DFT results

formula	case	method	remark	enthalpy at 298 K relative to the separated reactants [kJ/mol]
reactant complex of the gas-phase reaction Mo(MeCp)(CO)(NO) + C6H5OH → MoH(OC6H5)(MeCp)(CO)(NO)	singlet; second reactant: a molecular model of a phenolic hydroxyl; surface modeled: an oxidised carbon mask, or a resist	PBE0-D3(BJ)//ωB97X-D3(BJ)	not checked against measurements	-116.7
reactant complex (RC) of the oxidative addition Rh(CH$_{2}$CHCH$_{2}$)(CO)(g) + HBr(g) → RhH(CH$_{2}$CHCH$_{2}$)Br(CO)(g)	calculated as a singlet	PW6B95-D3(BJ)//ωB97X-D3(BJ)	not checked against measurements	-60.8
ligand-transfer intermediate in the gas-phase reaction PtH(CH$_{3}$)(CO)$_{2}$ + SiH$_{4}$ → PtH$_{2}$(CO)$_{2}$ + SiH$_{3}$CH$_{3}$	singlet state, reacting bonds present: old Pt–C and new Pt–H only	r2SCAN-D4//ωB97X-D3(BJ)	not checked against measurements	1.7
the reactant complex of the gas-phase ligand exchange WOF4 + SiH(CH3)3 → WH(O)F3 + SiF(CH3)3	singlet	r2SCAN-D4//ωB97X-D3(BJ)	not checked against measurements	-39.2
gas-phase Ga(CH$_{3}$)F$_{2}$ + Al(CH$_{3}$)$_{3}$ ligand-exchange product complex before dissociation into Ga(CH$_{3}$)$_{2}$F and Al(CH$_{3}$)$_{2}$F	calculated as a singlet	ωB97M-V//ωB97X-D3(BJ)	not checked against measurements	-280.8
entrance complex for the Nb(CH$_{2}$)(CH$_{3}$)$_{2}$Cl$_{2}$ + NH$_{3}$ abstraction channel of the gas-phase Nb(CH$_{3}$)$_{3}$Cl$_{2}$ + NH$_{2}$ reaction	spin multiplicity 2	PBE0-D3(BJ)//ωB97X-D3(BJ)	not checked against measurements	-49.3
the reactant complex of the gas-phase ligand exchange Cu(dmap)2 + Al(CH3)2Cl → Cu(dmap)Cl + Al(dmap)(CH3)2	doublet; dmap: 1-dimethylamino-2-propoxide	PBE0-D3(BJ)//ωB97X-D3(BJ)	not checked against measurements	-189.6
product complex of the gas-phase ligand exchange Co(tmeda)Cl2 + Zn(C2H5)2 → Co(tmeda)(C2H5)Cl + Zn(C2H5)Cl	quartet; tmeda: tetramethylethylenediamine	ωB97M-V//ωB97X-D3(BJ)	not checked against measurements	-44.3
precursor complex for the gas-phase Ti(CH$_{3}$)Cl$_{3}$ + SiCl$_{2}$ → Ti(SiCl$_{3}$)(CH$_{3}$)Cl$_{2}$ insertion	calculated as a singlet	r2SCAN-D4//ωB97X-D3(BJ)	not checked against measurements	-24.4
the reactant complex of the gas-phase ligand exchange Ru(C2H5)Cp(CO)2 + Al(CH3)3 → Ru(C2H5)(CH3)(CO)2 + Al(CH3)2Cp	singlet	PW6B95-D3(BJ)//ωB97X-D3(BJ)	not checked against measurements	-36.7